{"formula": "ScNi2Ga on SiGe(110)", "xc": "r2SCAN", "interfacial energy [J m-2]": 0.14}
{"formula": "TiIr3 (100) covered by Zr3Ge (100)", "xc": "r2SCAN+rVV10", "work of separation [J m-2]": 5.25, "d_min (film–substrate) [Å]": 2.47, "ΔΦ (Zr3Ge relative to TiIr3) [eV]": -1.54}